Calculated properties

## amorphous In2O3, O atom (bonded to 3 In; 2.91 Å from the defect) at an O vacancy (charge +2; the missing O was bonded to 4 In; nearest metals In at 2.2 Å, In at 2.4 Å, In at 2.4 Å, In at 2.7 Å and In at 4.0 Å)
LAK on r2SCAN geometries results
remark: such values missed their lab check; a learned potential made the glass
nuclear quadrupole coupling constant C_Q of ¹⁷O: 5.90 MHz

## low-density non-crystalline InGaZnO4 (mass density 5.53 g/cm³), Ga atom (bonded to 5 O; 3.87 Å from the defect) at an O vacancy holding one H (charge +1; as H on metal; the missing O was bonded to 2 In and 1 Ga; nearest metals In at 2.0 Å, In at 2.2 Å, Ga at 2.9 Å, Ga at 3.1 Å and Zn at 3.2 Å)
DFT-r2SCAN results
remark: such values missed their lab check; a learned potential made the glass
nuclear quadrupole coupling constant C_Q of ⁷¹Ga: 23.0 MHz
quadrupolar asymmetry: 0.72